DFT results

When a free-standing wire, 0.57 nm across and running along [110], of OsAl in Pm$\bar{3}$m (8 atoms per unit cell, composition Al$_{4}$Os$_{4}$, T = 300 K, transport along the wire axis) is calculated with PBEsol on rescaled r2SCAN geometries (remark: not checked against measurements; partly reconstructed from the ideal cut; very sensitive to the Fermi level), the conductance in the ballistic limit is 1.09 G₀, the Sharvin conductance per unit area is 0.332 ×10¹⁵ S/m², the ballistic conductance per unit area relative to bulk is 0.242 and the fraction of bulk conductivity at the same constant scattering time is 0.103.